Computed values

an optimally tuned hybrid (PBE-based, with a spin-orbit correction) predicts that TlSc(SO4)2 (P-3m1) has a theoretical optimally tuned hybrid-functional separation between the lowest direct gap and the fundamental gap of 0.20 eV.
an optimally tuned hybrid (PBE-based, with a spin-orbit correction) predicts that LiThNSe (P4/nmm) has a theoretical optimally tuned hybrid-functional separation between the lowest direct gap and the fundamental gap of 0.00 eV.
an optimally tuned hybrid (PBE-based, with a spin-orbit correction) gives TlLiS2 (I-42d) a theoretical optimally tuned hybrid-functional separation between the lowest direct gap and the fundamental gap of 0.00 eV.
an optimally tuned hybrid (PBE-based, with a spin-orbit correction) predicts that Pd2PbO6 (P-31m) has a theoretical optimally tuned hybrid-functional separation between the lowest direct gap and the fundamental gap of 0.41 eV.
an optimally tuned hybrid (PBE-based, with a spin-orbit correction) gives Sr(HSO4)2·H2O (C2) a theoretical optimally tuned hybrid-functional separation between the lowest direct gap and the fundamental gap of 0.15 eV.
an optimally tuned hybrid (PBE-based, with a spin-orbit correction) predicts that NaInTe2 (I4/mcm) has a theoretical optimally tuned hybrid-functional separation between the lowest direct gap and the fundamental gap of 0.32 eV.
an optimally tuned hybrid (PBE-based, with a spin-orbit correction) gives Lu2Sn2O7 (Fd-3m) a theoretical optimally tuned hybrid-functional separation between the lowest direct gap and the fundamental gap of 0.00 eV.
an optimally tuned hybrid (PBE-based) predicts that alpha-beryllia has a theoretical optimally tuned hybrid-functional separation between the lowest direct gap and the fundamental gap of 0.00 eV, a short-range HFX fraction αSR (tuned) of 36.7 % and a spatial spread of the Wannier orbital on which the hybrid functional is tuned of 0.81 Å².
an optimally tuned hybrid (PBE-based, with a spin-orbit correction) predicts that Pb2BaF6 (P-6) has a theoretical optimally tuned hybrid-functional separation between the lowest direct gap and the fundamental gap of 0.26 eV.
an optimally tuned hybrid (PBE-based, with a spin-orbit correction) gives MgRb2H4 (Pnma) a theoretical optimally tuned hybrid-functional separation between the lowest direct gap and the fundamental gap of 0.03 eV.
an optimally tuned hybrid (PBE-based, with a spin-orbit correction) gives lithium metaarsenate (Pnna) a theoretical optimally tuned hybrid-functional separation between the lowest direct gap and the fundamental gap of 0.00 eV.
an optimally tuned hybrid (PBE-based, with a spin-orbit correction) gives LiBaPO4 (P63) a theoretical optimally tuned hybrid-functional separation between the lowest direct gap and the fundamental gap of 0.16 eV.